Simulation summary

According to r2SCAN with HSE06 band edges, TiS on AlN(10-10) (remark: this method failed its lab check) has an electron barrier of 2.68 eV and a hole barrier of 2.92 eV. At the r2SCAN+rVV10 with HSE06 band edges level, Pmn21 Cu3PSe4(010) on P63/mmc SrAgP(0001) shows a valence offset (film less substrate) of -0.90 eV and a conduction offset (film less substrate) of -0.77 eV. At the r2SCAN+rVV10 level, Ag(001) on KBr(001) (rock salt structure) (remark: this method failed a lab check: a work of adhesion's change between two substrates) shows a work of separation of 0.39 J/m², a work of adhesion (at most twice the metal's surface energy) of 0.39 J/m² and a contact angle of 135 degrees. According to r2SCAN+rVV10, F-43m BAs(110) on F-43m BeS(110) has a valence offset (film less substrate) of 2.39 eV. According to r2SCAN with HSE06 band edges, CoSi in contact with Ga₂AsSb(110) (remark: this method failed a lab check: a barrier's change between two contacts on one III–V crystal; this method failed a lab check: a barrier's change between two nitrides or other such compounds on Si or Ge) has an electron barrier of 0.14 eV and a hole barrier of 0.28 eV. At the r2SCAN+rVV10 with dielectric-dependent hybrid r2SCAN band edges level, a GaAs(110) (F-43m)/AlGaAs₂(100) (P-4m2) [zincblende (110)] junction (remark: not checked against measurements) shows a valence offset (film less substrate) of 0.31 eV and a conduction offset (film less substrate) of -0.20 eV. As measured, the interface of GaAs with Ga0.5Al0.5As has a valence band offset of 210 meV (GaAs's edge is the higher, deduced from modulation-doped p-channel heterojunction). According to r2SCAN+rVV10 with HSE06 band edges, 1L-In2Se3-up/1L-SnSe (remark: unreliable, as it has next to no gap; this method failed a lab check: barrier for holes) has a hole barrier from the lower sheet into the upper of 1.538 eV. According to r2SCAN, the largely disordered Be₃Al/a-HfSiO₄ interface, with 2 interfacial O atoms per nm² (remark: a learned potential made the glass; this method failed its lab check) has an effective work function of 4.052 eV. According to r2SCAN+rVV10, ThNiSn(110) (F-43m) on a ScAuSn(110) (F-43m) substrate has a work of separation of 3.26 J/m², a shortest distance across of 2.66 Å and an interface dipole of -1.06 eV. At the r2SCAN+rVV10 level, PdCoO₂(01-12) (R-3m) on a NbRuSb(110) (F-43m) substrate (remark: this method failed a lab check: work of separation) shows a work of separation of 2.85 J/m². According to r2SCAN with HSE06 band edges, Al in contact with AlP(110) (remark: this method failed a lab check: a barrier's change between two contacts on one III–V crystal; this method failed a lab check: a barrier's change between two nitrides or other such compounds on Si or Ge) has an electron barrier of 0.69 eV and a hole barrier of 1.57 eV. At the r2SCAN+rVV10 with HSE06 band edges level, a Ge₂Sb₂Te₅(0001) (P-3m1)/CdS(0001)A (P6₃mc) junction shows a valence offset (film less substrate) of 0.97 eV and a conduction offset (film less substrate) of -0.89 eV. At the r2SCAN+rVV10 level, Pnma SrCaSi(001) on R-3c GaF3(0001) shows a work of separation of 2.83 J/m², a shortest distance across of 2.27 Å and an interface dipole of -3.70 eV. At the r2SCAN+rVV10 with HSE06 band edges level, I41/amd HfSiO4(100) on I-42d AgInSe2(101) shows a valence offset (film less substrate) of -3.17 eV and a conduction offset (film less substrate) of 3.24 eV. At the r2SCAN level, amorphous La0.6Ga0.4O1.5 on 4H-SiC (remark: a learned potential made the glass) shows an insulator density of 5.566 g/cm³ and an insulator's optical permittivity of 3.756. According to r2SCAN+rVV10, Cr(100) (Im-3m) on a Pt₂Si(101) (I4/mmm) substrate has a work of separation of 3.13 J/m², a shortest distance across of 2.44 Å and a contact potential of -1.23 eV. At the r2SCAN+rVV10 level, 1L-MoSi₂N₄/1L-MoₓW₁₋ₓTe₂ (x = 0.25) shows a binding energy of 18.51 meV/Å², a spacing of 3.605 Å and an interface dipole of -0.148 eV. According to r2SCAN+rVV10, HfN(100) (Fm-3m) on an In₄Sn₃O₁₂(01-1) (P-1) substrate has a shortest distance across of 1.94 Å and an interface dipole of -2.68 eV. At the r2SCAN+rVV10 level, I4/mmm Gd2BiO2(001) on R-3m KNdS2(10-14) shows a shortest distance across of 2.91 Å and an interface dipole of 1.49 eV. According to r2SCAN+rVV10, I41/amd YSi2(001) on Fm-3m TbAs(100) has a work of separation of 1.07 J/m², a shortest distance across of 2.46 Å and a contact potential of 0.51 eV. According to r2SCAN+rVV10 with HSE06 band edges, 1L-MoₓW₁₋ₓTe₂ (x = 0.5)/1L-HfSeS (remark: this method failed a lab check: barrier for holes) has a hole barrier from the lower sheet into the upper of -1.141 eV. According to r2SCAN+rVV10 with HSE06 band edges, a film of Ru(0001) on GeO₂(110) (rutile type) has an electron barrier of 1.17 eV. According to HSE06, ordered Hg₀.₅Cd₀.₅Te (P-4m2) has a theoretical band gap with spin-orbit coupling of 0.46 eV. According to r2SCAN+rVV10 with HSE06 band edges, P-6m2 InSe(0001) on P63mc CdS(10-10) has a valence offset (film less substrate) of 0.27 eV and a conduction offset (film less substrate) of -0.82 eV. At the a dielectric-dependent hybrid + SOC level, LaScO3/PbZrO3 on BaSnO3(001) shows a hole barrier from the first layer into the second of -0.754 eV, a theoretical first layer's gap of 6.044 eV and a theoretical second layer's gap of 3.521 eV. According to r2SCAN with HSE06 band edges, W in contact with CdSe(0001) (remark: this method failed a lab check: a barrier's change between two contacts on one III–V crystal; this method failed a lab check: a barrier's change between two nitrides or other such compounds on Si or Ge) has an electron barrier of -0.58 eV and a hole barrier of 2.00 eV. At the r2SCAN+rVV10 with HSE06 band edges level, P4/nmm SnO(001) on P4/nmm BiOF(001) shows a valence offset (film less substrate) of 2.83 eV. At the r2SCAN+rVV10 level, BN(0001) (P6₃/mmc) on a single-layer ZrS₂ substrate (remark: this method missed its lab check) shows a static permittivity of the film's bulk crystal along the normal of 3.34 and an electronic permittivity of the film's bulk crystal along the normal of 2.77. At the r2SCAN+rVV10 with HSE06 band edges level, a Ba₃In₂O₆(001) (I4/mmm)/Li₃TaO₄(001) (C2/c) junction shows a valence offset (film less substrate) of 1.13 eV and a conduction offset (film less substrate) of -2.91 eV. At the r2SCAN+rVV10 level, Ca(OH)₂(0001) (P-3m1) on an Al(111) (Fm-3m) substrate (remark: an idealized interface; this method failed its lab check) shows an inverse interface capacitance with relaxed ions of 2.7 m²/F and an added equivalent oxide thickness with relaxed ions of 0.9 Å. According to HSE06, interfacial arsenic impurity on silicon lattice sites, epitaxial CoSi₂(111) on Si(111), type A (incorporated dose: 1.95x10^14 at/cm2) (remark: an idealized interface; the same calculation in r2SCAN failed its lab check) has a shift of the electron barrier (doped less clean) of -0.14 eV. At the r2SCAN+rVV10 with dielectric-dependent hybrid r2SCAN band edges level, an InGaSb₂(112) (P-4m2) [zincblende (110)]/CdSnAs₂(110) (I-42d) junction, fit 2 (remark: not checked against measurements) shows a valence offset (film less substrate) of 0.62 eV and a conduction offset (film less substrate) of 0.49 eV.